Calculated properties

With r2SCAN-L, we obtain for Hf3GeN in Cmcm (+1.6% biaxial strain parallel to (100)) a density of states N(E) averaged over approximately E_F ± 0.2 eV of 0.389 states/eV per atom.
With HSE06, we obtain for ordered SrNiSn0.5Si1.5 in Cm (under uniaxial strain of +0.75% in the [100] direction) a V/N of 20 Å^3/atom.
With PBEsol, we obtain for CaB2S4 in Cccm an average electron effective mass of 0.59 m₀.
With revTPSS, we obtain for Ag2UO4 in I4/mmm an E_form of -1.6 eV per atom.
Calculations on Cs2CdSnTeSe3 in Cmc21 with r2SCAN yield a V/N of 36 Å^3/atom.
With PET-OMat-S (machine-learned potential), we obtain for Cu2CdSnSe4 (copper cadmium tin selenide) in Pmm2 an E_form of -0.3 eV per atom.
Calculations on TiCrB4 in P6/mmm with PET-OMat-S (machine-learned potential) yield an E_form of -0.7 eV per atom.
With PET-OMat-S+D3(BJ) (machine-learned potential), we obtain for ordered WSe1.25Te0.75 in P3m1 a V/N of 22 Å^3/atom.
With HSE06, we obtain for Ir5Cu in P4/mmm (remark: doubtful: it includes the strain energy of another functional's geometry) an E_form of 0.1 eV per atom.
Calculations on InHfZr4N4 in Cm with PET-OMAD-S (machine-learned potential) yield an E_form of -1.1 eV per atom.
Calculations on Si2H2Cl4 in P21/c with r2SCAN+rVV10 (remark: doubtful) yield an average electron effective mass of 1.84 m₀.
With PBEsol, we obtain for ordered BeZnS0.5Te1.5 in Pmm2 (at 1.5 GPa) a strong-absorption onset (α = 10 μm⁻¹) of 2.870 eV, a power reflection coefficient at 589 nm of 28.08 %, an index of refraction at 589 nm of 3.253, an optical constant k at λ = 589 nm of 0.070, an index of refraction at 193 nm of 1.674 and an optical constant k at λ = 193 nm of 2.711.